[r²SCAN+rVV10] wurtzite ZnO doped with 8.33% Be on the cation sites, (0001) film at -3% biaxial strain, one quasi-random Zn44Be4O48 cell, single domain (remark: this method missed its lab check): d33,eff of a clamped film along the film normal = 3.16 pm/V
[DD-PBE0] O_i defect in amorphous In-Ga-Zn oxide, cation ratio In:Ga:Zn = 1:3:2, at a site where it rests at charge 0 as a peroxide ion, with O bonded to Zn at 2.06 Å, In at 2.16 Å, Zn at 2.17 Å, and O bonded to Zn at 1.94 Å, Zn at 1.99 Å (remark: a learned potential made the glass; not checked against measurements, and a related check on crystals missed; one site in one model): transition level (2-/0) below E_c = 1.76 eV, transition level (2-/0) above E_v = 2.14 eV